When a Zn interstitial defect (Zn_{i}) in Al3GaP4 [P-43m] (alloy with ordered site occupancies) is calculated with HSE, the r_min(Zn–P), charge state q = +2 is 2.39 Å.